Calculations on SrYCoO4 in Aem2 with r2SCAN+U (remark: has imaginary modes; without LO-TO splitting) yield a top zone-centre optical mode of 791 cm⁻¹. With HSE06+SOC, we obtain for p-type conduction in monoclinic magnesium cadmium sulfide MgCdS₂ in Cm, No. 8 a thermopower S with 1e+18 carriers/cm³ at 600 K of 696 uV/K, a thermopower S with 1e+19 carriers/cm³ at 600 K of 498 uV/K, a thermopower S with 1e+20 carriers/cm³ at 600 K of 308 uV/K and a thermopower S with 1e+21 carriers/cm³ at 600 K of 147 uV/K.